Computed values

Task: estimate the r²SCAN+rVV10 result for polar Pca2₁ ZrO2 with cation-site fractions of 3.12% Mg and 6.25% Ta (fully relaxed, one Zr29Ta2MgO64 special quasirandom structure (SQS), single-domain, x_1 along the long axis and x_3 along P, with P referenced to fluorite) (remark: not checked against measurements).
Answer: piezoelectric coefficient e33 -1.68 C/m2, piezoelectric coefficient e31 -1.86 C/m2, piezoelectric coefficient e32 -1.91 C/m2, piezoelectric coefficient e15 -0.28 C/m2 and piezoelectric coefficient e24 0.73 C/m2

Q: What does DFT (PBEsol) give for wurtzite-type AlN with calcium substituted on 33.3% and tantalum on 16.7% of the cation sites (zero stress, one Al24Ca16Ta8N48 special quasirandom structure (SQS), single-domain) (remark: not checked against measurements; functionals disagree widely)?
A: The piezoelectric coefficient e33 is 2.27 C/m2.

Q: What does DFT-LDA give for Mg,O-codoped wurtzite AlN with 8.33% of the cation sites occupied by Mg and 8.33% of the anion sites by O (zero stress, one Al44Mg4N44O4 special quasirandom structure (SQS), single-domain) (remark: not checked against measurements)?
A: The piezoelectric coefficient e33 is 1.74 C/m2, the piezoelectric coefficient e31 is -0.69 C/m2, the piezoelectric coefficient e15 is -0.37 C/m2 and the e31,f piezoelectric coefficient of a substrate-clamped film is -1.28 C/m2.

Q: What does DFT-LDA give for Ca,O-codoped wurtzite Al0.67Sc0.33N with 2.08% of the cation sites occupied by Ca and 2.08% of the anion sites by O (zero stress, one Al31Sc16CaN47O special quasirandom structure (SQS), single-domain) (remark: not checked against measurements)?
A: The piezoelectric coefficient e33 is 3.05 C/m2, the piezoelectric coefficient e31 is -0.82 C/m2, the piezoelectric coefficient e15 is -0.27 C/m2 and the e31,f piezoelectric coefficient of a substrate-clamped film is -3.28 C/m2.